{"formula": "Ni₆PdPt₅", "sg": "Immm", "xc": "r2SCAN", "cell length a [angstrom]": 3.829, "b-axis length [angstrom]": 7.136, "unit-cell edge length c [angstrom]": 11.49, "D_calc [g/cc]": 15.17, "mean NN distance [angstrom]": 2.613, "average bond length from Ni to its 12 closest atoms [angstrom]": 2.647}
{"formula": "Al₃Pd₂Co", "sg": "P4/mmm", "xc": "PBEsol", "bulk modulus B [GPa]": 176}
{"formula": "epsilon-FeSi-type NiSi", "case": "Be substituting for Ni, substitution level 1/16", "xc": "PBEsol", "near-Fermi-level density of states (DOS, window half-width ≈ 0.4 eV) [states/eV per atom]": 0.391}
{"formula": "beta-GaSe", "case": "Bi substituting for Se, substitution level 1/16", "xc": "PBEsol+D3(BJ)", "remark": "doubtful", "total spin moment per cell [μB]": 0.356, "largest atomic spin magnetic moment [μB]": 0.071}
{"formula": "ordered In₀.₈Al₀.₂P₀.₆Sb₀.₄(100) slab", "sg": "I4̄m2", "case": "6.4 Å thick", "xc": "BEEF-vdW", "calculated band gap [eV]": 0.15}
{"formula": "RuMnTa₂(110) slab", "sg": "P4/mmm", "case": "4.3 Å thick", "xc": "r2SCAN", "near-Fermi-level density of states (DOS, window half-width ≈ 0.2 eV) [states/eV per atom]": 0.841, "spin polarization around the Fermi energy [%]": -38.80, "largest atomic spin magnetic moment [μB]": 2.252}
{"formula": "ScZrIn", "sg": "I4mm", "xc": "LDA", "near-Fermi-level density of states (DOS, window half-width ≈ 0.2 eV) [states/eV per atom]": 0.732, "mean Fermi speed [10⁵ m/s]": 3.369}
{"formula": "Al₈CoRu₇", "sg": "Cmmm", "case": "neutral Co-on-Al antisite (next to 8 Ru), 32-atom supercell", "xc": "vdW-DF-C09", "near-Fermi-level density of states (DOS, window half-width ≈ 0.4 eV) [states/eV per atom]": 0.807, "spin polarization around the Fermi energy [%]": -7.30, "total spin moment per cell [μB]": 1.403, "largest atomic spin magnetic moment [μB]": 1.105}
{"formula": "InRbPo(001) slab", "sg": "Cmcm", "case": "8.3 Å thick", "xc": "HSE06", "calculated minimum direct band gap [eV]": 1.248}
{"formula": "ordered InP₀.₆₂₅As₀.₂₅Sb₀.₁₂₅", "sg": "Amm2", "case": "Se substituting for As (site 2 of 2), 25% Se-doped", "xc": "r2SCAN", "cell length a [angstrom]": 8.572, "b-axis length [angstrom]": 8.575, "unit-cell edge length c [angstrom]": 12.13, "average bond length at the dopant site (4 nearest neighbors) [angstrom]": 2.733, "change in average atomic volume [%]": 1.301}
{"formula": "PtPd₅B₄", "sg": "C2", "xc": "MS-B86bl", "formation enthalpy [eV/atom]": -0.20}
{"formula": "rutile-type SiO₂(100) slab", "case": "4.2 Å thick", "xc": "HSE06@PBE", "CBM depth below vacuum [eV]": 3.54, "expt.": "SiO2 (amorphous): electron affinity 0.9 eV (300 K, approximate)"}
{"formula": "WNb₂CN₂", "sg": "P6̄m2", "case": "P substituting for N, substitution level 1/8", "xc": "HSE06", "substitution energy [eV]": 2.03}
{"formula": "Zn₄Cd₂SSe₅", "sg": "Cm", "case": "Al substituting for Zn (site 4 of 4), substitution level 1/12", "xc": "HSE06", "calculated largest gap near E_F [eV]": 1.892, "calculated HOMO-LUMO energy gap ΔE_HL [eV]": 0.000}
{"formula": "Sc2InS", "sg": "R-3m", "xc": "MVS", "near-Fermi-level density of states (DOS, window half-width ≈ 0.2 eV) [states/eV per atom]": 0.461, "mean Fermi speed [10⁵ m/s]": 4.541}
{"formula": "RhLiSe₂(101̄0) slab", "sg": "P3̄m1", "case": "6.5 Å thick", "xc": "AM05", "remark": "doubtful: it includes the strain energy of another functional's geometry", "surface energy γ [J m⁻²]": 0.81}
{"formula": "Zr₄MgSe₈", "sg": "C2/m", "case": "Te substituting for Se (site 1 of 3), substitution level 1/16", "xc": "PET-OMAD-S (machine-learned potential)", "substitution energy [eV]": 0.81}
{"formula": "SnCa₃(101̄0) slab", "sg": "P6₃/mmc", "case": "12.3 Å thick", "xc": "r2SCAN", "near-Fermi-level density of states (DOS, window half-width ≈ 0.2 eV) [states/eV per atom]": 0.394}
{"formula": "orthorhombic Ba₂SiO₄", "sg": "Pnma", "xc": "LDA", "remark": "doubtful: it includes the strain energy of another functional's geometry", "formation enthalpy [eV/atom]": -3.28, "expt.": "formation enthalpy -2272.3 kJ/mol (orthorhombic, 298 K)"}
{"formula": "ordered In₀.₅Al₂.₅N₂P", "sg": "Cm", "case": "Ge substituting for Al (site 3 of 5), substitution level 1/15", "xc": "HSE06", "remark": "doubtful: it includes the strain energy of another functional's geometry", "substitution energy [eV]": 2.56}
{"formula": "BiGaNi₅", "sg": "P4/mmm", "case": "In substituting for Bi, substitution level 1/4", "xc": "vdW-DF2", "near-Fermi-level density of states (DOS, window half-width ≈ 0.4 eV) [states/eV per atom]": 0.815}
{"formula": "Ba₃Si₂GeO₉", "sg": "R3̄m", "xc": "rigid-ion Morse (force field)", "C44 [GPa]": 46.92, "maximum zone-centre phonon frequency ω_max of the modelled cell [cm⁻¹]": 925.1, "ν_H": 0.312, "longitudinal acoustic velocity (polycrystalline average) [km/s]": 5.991, "transverse wave speed c_T in a polycrystalline solid [km/s]": 3.132, "θ_D from elastic constants [K]": 448.9}
{"formula": "In₄N₃P", "sg": "Pm", "case": "neutral P self-interstitial, 32-atom supercell", "xc": "PBEsol", "total spin moment per cell [μB]": 0.909, "largest atomic spin magnetic moment [μB]": 0.103}
{"formula": "SnSr₂O₄", "sg": "P4₂/ncm", "case": "Fe substituting for Sn, substitution level 1/4", "xc": "r2SCAN+rVV10", "total spin moment per cell [μB]": 4, "largest atomic spin magnetic moment [μB]": 3.297}